First-principles data

1. tetragonal LaZnSnH in P4/nmm, No. 129: r²SCAN colour CIELAB (L*) 78, colour CIELAB (a*) 0.00, colour CIELAB (b*) -3, colour CIELAB (C*) 3
2. tetragonal Sc₅CuIn₄ in P4/mmm, No. 123: r²SCAN colour CIELAB (L*) 75, colour CIELAB (a*) -1, colour CIELAB (b*) -2, colour CIELAB (C*) 2